Calculated properties

Al2STe2 (space group Imm2) | LDA (remark: doubtful: it includes the strain energy of another functional's geometry) | E_f: -0.6 eV per atom
Mg3Ir2RhGa3 (space group P-62m) | vdW-DF-cx | E_f: -0.5 eV per atom
LaAlSi (space group P-6m2) | PBEsol | E_f: -0.7 eV per atom
NiTe2 (space group Pnnm) | r²SCAN | E_f: -0.2 eV per atom; vs measured: NiTe2 (P-3m1): formation enthalpy -21 kcal/mol (298 K)
potassium lithium copper phosphide (KLi2Cu3P2) (space group R-3m, #166) | WC (remark: doubtful: it includes the strain energy of another functional's geometry) | E_f: -0.4 eV per atom
SiSbSe3 (space group R-3) | optPBE-vdW | E_f: -0.3 eV per atom
HfTiCu (space group P4/nmm) | vdW-DF2 | E_f: -0.1 eV per atom
CdZnSSe (space group Pmc21, #26) | PET-MAD-S 1.6 (machine-learned potential) | E_f: -0.9 eV per atom
rubidium sodium bromide (RbNaBr2) (space group R-3m, #166) | BEEF-vdW | E_f: -1.8 eV per atom
BiSbS2Te (space group Cm) | PET-OMAD-S+D3(BJ) (machine-learned potential) | E_f: -0.4 eV per atom
Ti4CN3 (space group Cmmm, #65) | r²SCAN | E_f: -1.8 eV per atom
Ti2Sr2Ba2Se7S (space group P1, #1) | r²SCAN | E_f: -2.0 eV per atom
Hf2BSe (space group R3m) | r²SCAN | E_f: -1.1 eV per atom
FePt5 intermetallic (space group Cmmm, #65) | PBEsol | E_f: -0.1 eV per atom
scandium aluminum fluoride (ScAlF6) (space group R-3, #148) | r²SCAN | E_f: -4.0 eV per atom
ZrRuNiMg (space group F-43m) | optB88-vdW | E_f: -0.4 eV per atom